Computed values

Q: What does RPBE//r²SCAN+rVV10 give for the etch reaction SnF4(s) + 2 NH3(g) → SnF2(NH2)2(g) + 2 HF(g) of SnF₄ (bulk) [I4/mmm] (remark: only r2SCAN+rVV10 has a lab check's verdict)?
A: The overall reaction energy per atom removed is 1.09 eV.

Q: What does r2SCAN give for the O-O pair (O(Se)–O(Se)) in 2H-Se₂W [P6₃/mmc, No. 194] (2H polytype, at the measured lattice, charge 0, D3h symmetry, local vibrational mode: the highest of 4, shared by the defect's O and O)?
A: The harmonic isotopic frequency shift on replacing ¹⁶O with ¹⁸O at both O sites of the defect is -38.2 cm-1.

Q: What does DD-PBE0 on HSE06 geometries give for a Na substitutional on Al in α-Al₂O₃ [R3̄c, No. 167] (charge +1, spin 3/2, about C3 symmetry, nucleus: O with 4 Al at 1.87 to 2.03 Å, 2.17 Å from the atom with the most spin, mean of 3 alike) (remark: the ground state is unsure)?
A: The isotropic ¹⁷O hyperfine constant A_iso is -19.4 MHz, the anisotropic ¹⁷O hyperfine coupling constant b (A∥ = a + 2b) is -16.6 MHz, the ¹⁷O quadrupole coupling constant is -5.34 MHz and the ∫(ρ↑ − ρ↓) dV over the atom's Voronoi cell is 0.293 electrons.

Q: What does r2SCAN give for an O atom (bonded to 3 In and 1 Ga; 2.75 Å from the defect) at an O vacancy (charge +2; the missing O was bonded to 4 In; nearest metals In at 2.3 Å, In at 2.4 Å, In at 2.5 Å, In at 2.8 Å and In at 3.0 Å) in amorphous oxide of In and Ga in the atomic ratio 2:1 (remark: such values missed their lab check; a learned potential made the glass)?
A: The oxygen-17 quadrupolar coupling C_Q is -2.68 MHz and the asymmetry parameter η of the electric field gradient tensor is 0.57.

Q: What does RPBE on rescaled r²SCAN geometries give for Cl at a vacancy trap on the Ti sublattice of RuTi [Pm3̄m, No. 221] (remark: not checked against measurements)?
A: The base-10 logarithm of the number of vacancies per host atom needed to bind half of the chlorine atoms at 100 °C is -52.6, the base-10 logarithm of the number of vacancies per host atom needed to bind half of the chlorine atoms at 400 °C is -29.9 and the base-10 logarithm of the number of vacancies per host atom needed to bind half of the chlorine atoms at 800 °C is -19.3.

Task: estimate the LAK on r²SCAN geometries result for a Zn atom (bonded to 5 O; to 4 O without the defect; 2.52 Å from the defect) at interstitial H (charge -1; as a hydroxyl; nearest metals Zn at 2.5 Å, Zn at 2.6 Å, Zn at 2.7 Å, Zn at 2.7 Å and Zn at 2.8 Å) in amorphous In-Zn oxide (In:Zn = 1:3) (remark: such values missed their lab check; a learned potential made the glass; it may ionize in a larger cell; metals trap two of the electrons, and in HSE06 such forms are almost never as stable as charge +1; includes a lasting rearrangement of the glass).
Answer: ⁶⁷Zn NMR quadrupolar coupling parameter C_Q 26.0 MHz

Q: What does r²SCAN+rVV10 with HSE06 band edges give for a Pt substitutional on Cd in wurtzite CdS [P6₃mc, No. 186] (in the growth that favours it most, with chemical potentials relative to the elements of -0.74 eV for Pt and -1.28 eV for Cd) (remark: an unsure finite-size correction; not checked against measurements)?
A: The formation energy at the VBM for charge state +3 is 1.95 eV.

Q: What does PBEsol give for Si substituting for Ta at the (10-11) twin boundary in WC-type TaN (one solute atom per 0.90 nm²) (remark: not checked against measurements)?
A: The segregation energy at the most stable site, relative to a substitutional site in bulk TaN (negative = favorable segregation) is -1.01 eV.

Q: What does ωB97X-D3(BJ) give for gaseous La(OH)(OiPr)2⁺ (doublet, cation of: hydroxodiisopropoxolanthanum)?
A: The zero-point energy EZP is 5.640 eV.

Q: What does LAK ΔSCF on r²SCAN geometries give for an O atom (bonded to 1 Si at 1.61 Å and 1 Hf at 2.00 Å with an angle of 141°; bonded to the added Si; 4.1 Å into the monoclinic HfO2(010) from the electrode's outer plane) at Si on Hf's site (3.1 Å into the monoclinic HfO2(010) from the electrode's outer plane) in a stack of monoclinic HfO2(010) between TiN(001) electrodes (remark: atoms' shifts narrowly missed their lab check; one small model of the interface; the stack has a lower, rebuilt form; includes a wider rearrangement of the stack; the shift's zero is unsure by a few tenths of an eV)?
A: The O 1s core-level shift relative to the mean binding energy 3 to 5.5 Å from the metal in defect-free monoclinic HfO₂(010) is 0.89 eV.

Task: estimate the r²SCAN+rVV10 result for the reaction Sn-O + NH3 → Sn-NH2 + H-O of one molecule with one Sn-O bond in amorphous SnO2 (mean over 3 typical bonds) (remark: this method missed its lab check on reaction energies; a learned potential made the glass; the search is unsure in glasses with a metal; at some sites the attacked bond doesn't fully break; at some sites it includes a lasting rearrangement of the glass).
Answer: net reaction energy E_rxn (reference: molecule in vacuum and empty glass matrix, negative values favorable) 1.96 eV

Q: What does PBEsol on r²SCAN geometries give for Sn in solid solution in Ni₃Si [Pm3̄m, No. 221] (rich limits set by the pure elements or spontaneous vacancies, ignoring other compounds) (remark: not checked against measurements; a lower, disordered structure isn't counted; this route is in doubt)?
A: The activation energy for interstitial diffusion at equilibrium under Ni-rich conditions, referenced to the most stable site is 7.39 eV and the activation energy for interstitial diffusion at equilibrium under Si-rich conditions, referenced to the most stable site is 5.79 eV.

Q: What does r2SCAN give for a Zn atom (with a share of the trapped electrons; neighbours O at 1.94 and 2.06 Å; nearest metal Zn at 2.43 Å; 2.04 Å from the defect) at interstitial H (charge -1; as a hydroxyl; nearest metals Zn at 2.0 Å, Zn at 2.3 Å, Zn at 2.5 Å, Zn at 2.5 Å and Zn at 2.8 Å) in amorphous In-Zn oxide (In:Zn = 1:5) (remark: a learned potential made the glass; it may ionize in a larger cell; metals trap two of the electrons, and in HSE06 such forms are almost never as stable as charge +1)?
A: The change in atomic-sphere s occupancy Δns (same atom, with the defect minus without) is 0.20.

Q: What does rev-vdW-DF2 give for the reaction CH3OH* → CH3* + OH* on Ru(0001) precovered with 5.9 CH3 per nm² (1.02 nm² cell) (remark: not checked against measurements)?
A: The reaction energy at infinite separation of the adsorbed species is -0.68 eV.

Task: estimate the PBEsol on rescaled r²SCAN geometries result for an isolated [100] nanowire with a diameter of 0.45 nm, made of NZr [Fm3̄m, No. 225] (6 atoms per repeat, as Zr3N3, 300 K, current along the wire) (remark: not checked against measurements; run without spin, though it may be magnetic).
Answer: ballistic conductance at E − EF = -0.2 eV 1.00 G₀, ballistic conductance at E − EF = -0.1 eV 1.02 G₀, ballistic conductance at E − EF = +0.1 eV 1.98 G₀ and ballistic conductance at E − EF = +0.2 eV 2.01 G₀

Task: estimate the RPBE on r²SCAN geometries result for dissolved Rh in Ta2N [P-31m] (rich limits set by the pure elements or spontaneous vacancies, ignoring other compounds) (remark: the same calculation in r2SCAN missed its lab check).
Answer: activation energy for Ta-vacancy-mediated diffusion at equilibrium under Ta-rich conditions, referenced to the most stable site 4.95 eV and Q (V_Ta mechanism, equilibrium, N-rich, from the most stable site) 3.78 eV

Task: estimate the optB88-vdW//rev-vdW-DF2 result for the reaction NH3* → NH2* + H* on Mo(321) precovered with 14.4 NH per nm² (1.11 nm² cell) (remark: the same calculation in rev-vdW-DF2 missed its lab check on clean surfaces' barriers; the search may have missed a lower arrangement of the layer).
Answer: activation energy from the adsorbed reactant 0.52 eV, reverse activation barrier from the separately adsorbed products 1.87 eV and difference in gas-referenced transition-state energy between the covered and clean surfaces (covered − clean) 0.30 eV

Task: estimate the CCSD(T)//ωB97X-D3(BJ) result for the exchange reaction RhCl₃(g) + SiH₂I₂(g) → RhCl₂I(g) + SiH₂ClI(g) (remark: not checked against measurements; a ground state's spin is unsure; its basis overbinds saddles with such heavy atoms, so the barrier is probably too low).
Answer: Δ‡H at 298 K (singlet PES, referenced to separated reactants) -69.6 kJ mol⁻¹

Task: estimate the PBE0-D3(BJ)//ωB97X-D3(BJ) result for the gas-phase dissociative electron attachment e⁻ + ScCl2(NEt2) → ScCl2 + NEt2⁻ (remark: not checked against measurements).
Answer: thermodynamic threshold energy at 0 K 3.30 eV

Task: estimate the DD-PBE0 on HSE06 geometries result for a Pd substitutional on Si in 4H-CSi [P6₃mc, No. 186] (4H polytype, charge -2, spin 1, on the hexagonal site of Si, about C3v symmetry, nucleus: Si with 4 C at 1.83 to 1.90 Å, 3.07 Å from the atom with the most spin, mean of 6 alike) (remark: the ground state is unsure; the isotropic part lacks core polarization).
Answer: ²⁹Si isotropic hf coupling (Axx + Ayy + Azz)/3 1.03 MHz and ²⁹Si anisotropic hyperfine parameter b (with A∥ = a + 2b) -0.26 MHz

Q: What does transition-state theory with Eckart tunneling on r²SCAN-D4//ωB97X-D3(BJ) give for the protolysis CrO₂Cl₂ + (CH₃)₂NNH₂ → CrO₂(CH₃N(CH₃)NH)Cl + HCl (gas phase) (remark: the same calculation in ωB97M-V missed its lab check on rates; part of the path wasn't followed, so the barrier may be higher)?
A: The log10 of the high-pressure-limit rate constant (cm³ molecule⁻¹ s⁻¹) at 100 °C is -17.7, the log10 of the high-pressure-limit rate constant (cm³ molecule⁻¹ s⁻¹) at 200 °C is -17.3, the log10 of the high-pressure-limit rate constant (cm³ molecule⁻¹ s⁻¹) at 300 °C is -17.0 and the log10 of the high-pressure-limit rate constant (cm³ molecule⁻¹ s⁻¹) at 400 °C is -16.7.

Q: What does r²SCAN+rVV10 on r²SCAN geometries give for an extra Ca atom in hydrogenated amorphous silicon, with 10% H (Fermi level at mid-gap) (remark: not checked against measurements; a learned potential made the glass; no lower charge was tried)?
A: The charge state with the lowest formation energy is 0.00 e.

Task: estimate the HISS result for hydrogen interstitial (H_i) in amorphous In-Zn oxide with In:Zn = 2:1 (168-atom sample no. 5, Fermi level at the conduction band minimum, against ½H2) (remark: a learned potential made the glass; not checked against measurements; includes a lasting rearrangement of the glass).
Answer: ΔEf of OH adjacent to two trapped electrons at its lowest-energy site (q = -1) 0.28 eV

Q: What does LDA give for wurtzite-type GaN with beryllium substituted on 12.5% and silicon on 12.5% of the cation sites (stress-free, one quasi-random Ga36Be6Si6N48 cell, lowest unconstrained path found for polarization reversal in 48 formula units) (remark: not checked against measurements)?
A: The ferroelectric switching barrier is 100.2 meV per formula unit.

Q: What does PBEsol on HSE06 geometries give for S on N's site next to Sc on Al's site in wurtzite AlN [P63mc] (charge 0, spin 1/2, about Cs symmetry, nucleus: S with 3 Al at 2.19 Å and 1 Sc at 2.39 Å, part of the defect, 2.39 Å from the atom with the most spin) (remark: the isotropic part lacks core polarization)?
A: The ³³S hfcc a_iso is -6.70 MHz and the ³³S anisotropic hf interaction constant b (A_parallel = a_iso + 2b) is -0.35 MHz.

Task: estimate the HISS result for C substituting for O together with added H near the amorphous SiO₂/amorphous InGaZnO₄ interface (structural model 2) (1.9 Å into the amorphous InGaZnO4 from interface 1) (remark: one site in one model; one charge is only metastable; the passivant doesn't stay bonded at the defect; includes a wider rearrangement of the stack; an unsure charge correction; its depth differs with its charge; the same calculation in HSE06 missed its lab check).
Answer: Et − Ev (+5/+4), a-InGaZnO₄ 5.41 eV

Task: estimate the LAK on r²SCAN geometries result for a Zn atom (bonded to 4 O; 3.04 Å from the defect) at interstitial H (charge -1; as a hydroxyl; nearest metals Ga at 2.4 Å, Zn at 2.4 Å, Zn at 2.8 Å, Zn at 3.0 Å and Zn at 3.1 Å) in amorphous oxide of Ga and Zn in the atomic ratio 1:5 (remark: such values missed their lab check; a learned potential made the glass; metals trap two of the electrons, and in HSE06 such forms are almost never as stable as charge +1; includes a lasting rearrangement of the glass).
Answer: ⁶⁷Zn NMR quadrupolar coupling parameter C_Q 20.6 MHz

Q: What does r2SCAN give for the C-O pair (C(As)–O(As)) in AlAs (charge 0, Cs symmetry, local vibrational mode: the 7th highest of 12 found about its light atoms, in a phonon gap) (remark: further local modes may be missing)?
A: The fraction of the mode's kinetic energy on an Al atom 2.04 Å from the defect's C (smaller fraction of 2 such atoms) is 0.02 and the displacement angle θ relative to ⟨111⟩ (defect O) is 1 °.

Q: What does RPBE on rescaled PBEsol geometries give for the solute Ag on the (111) surface of Rh [Fm-3m] (unreconstructed, with the B step (close-packed, with a triangular microfacet), on the vicinal (332) surface with terraces 12.3 Å wide, one Ag per 8.0 Å of step, relative to Ag in place of a top-layer Rh atom in the terrace's middle) (remark: not checked against measurements)?
A: The site energy for substitution of a step-edge Rh atom is -0.36 eV, the relative energy of the solute on a first-layer Rh lattice site at the base of the step is 0.74 eV, the relative energy of the step-bound adatom configuration (additional Rh atom taken at the bulk energy per atom) is -0.37 eV and the site energy of the solute adsorbed on the terrace, with a bulk reservoir for the extra rhodium atom is 0.00 eV.

Task: estimate the detailed balance with unit sticking on r²SCAN+rVV10//rev-vdW-DF2 result for atomic iodine adsorbed on CoSi₂(110) exposing both Co and Si atoms (remark: the same calculation in rev-vdW-DF2 missed its lab check on binding energies).
Answer: desorption rate constant at 200 °C, log10(k/s⁻¹) -15.5, desorption rate constant at 300 °C, log10(k/s⁻¹) -10.4 and desorption rate constant at 400 °C, log10(k/s⁻¹) -6.8

Q: What does r²SCAN+rVV10 on rescaled r²SCAN geometries give for I at a vacancy trap on the Al sublattice of AlRu [Pm3̄m, No. 221] (remark: not checked against measurements; the lowest interstitial has a host atom off its site, which may take a high barrier to reach; the small cell strains the interstitial, raising its energy; the lone vacancy reconstructs, with one Ru atom moved from its own site to a site of Al)?
A: The base-10 logarithm of the number of vacancies per host atom needed to bind half of the iodine atoms at 100 °C is -119.1, the base-10 logarithm of the number of vacancies per host atom needed to bind half of the iodine atoms at 400 °C is -65.1 and the base-10 logarithm of the number of vacancies per host atom needed to bind half of the iodine atoms at 800 °C is -40.1.

Q: What does r²SCAN+rVV10 give for the etch step (*Ge)(*GeH)2Ge• + C2F6(g) → (*Ge)(*GeH)2GeF + CF3(CF2)(g) (the dangling bond taking F from C2F6) on (110) surface of germanium with every outermost atom terminated by a single hydrogen atom (1.36 nm² cell) (remark: not checked against measurements)?
A: The reactant adsorption energy (negative if bound) is -0.20 eV, the net energy change from isolated reactants to isolated products is 0.45 eV, the energy of the adsorbed products relative to the separated reactants is 0.18 eV and the E_des of the gaseous product is 0.27 eV.